{"formula": "A-La2O3", "case": "O_i, charge +1, spin 1/2, about Ci symmetry, nucleus: La with 7 O at 2.36 to 2.73 Å, 4.73 Å from the atom with the most spin, mean of 2 alike", "xc": "PBEsol on HSE06 geometries", "remark": "this charge is never the stable one; the isotropic part lacks core polarization", "¹³⁹La isotropic hyperfine coupling constant [MHz]": 0.73, "lanthanum-139 axial hyperfine parameter b (with A∥ = a + 2b) [MHz]": 2.27}
{"formula": "baddeleyite-type HfO2", "case": "V_O–La_Hf pair, charge -2, spin 1/2, on the O site with 3 Hf at a mean 2.08 Å, about C1 symmetry, nucleus: La with 7 O at 2.25 to 3.15 Å, part of the defect, 3.49 Å from the atom with the most spin", "xc": "PBEsol on HSE06 geometries", "remark": "hardly checked against measurements for such a metal; the isotropic part lacks core polarization", "¹³⁹La isotropic hyperfine coupling constant [MHz]": -9.31, "lanthanum-139 axial hyperfine parameter b (with A∥ = a + 2b) [MHz]": 6.03}